crystal  symmetry  case  functional  result
Mg4PdAl  I422, no. 97  -  EAM (force field)  volume per atom 20.6 Å3/atom
ZrTiN2  R-3m  -  GGA-PBEsol  resistivity ρ at 300 K 15.4 μΩ-cm
SnCdS2  Pmmm, no. 47  -  r2SCAN+rVV10  volume per atom 21.9 Å3/atom
FeP  I41md  -  HSEsol  magnetization M 0.84 Bohr magnetons per atom
Ba2AlAu  Amm2, no. 38  -  r2SCAN+SOC  D(E) averaged from about 0.2 eV below to about 0.2 eV above EF 0.672 states/eV per atom; Fermi-surface average of vF 3.077 10⁵ m/s
Cd2HgBeS4  R3m, no. 160  -  PET-OMat-S (machine-learned potential)  single-crystal elastic constant C44 17.98 GPa; isotropic Poisson ratio (VRH) 0.382; polycrystalline longitudinal sound velocity 3.883 km/s; shear sound speed (polycrystalline) 1.696 km/s; θD from elastic constants 199.6 K
WH  P6_3/mmc, no. 194  -1.5% (0001) biaxial strain  LDA  calculated band-gap energy 0.00 eV
Cd4ZnSTe4  R3m, no. 160  -0.5% (11-20) biaxial strain  r²SCAN  lowest Γ-point phonon frequency excluding acoustic modes (imaginary reported as negative) 21.66 cm-1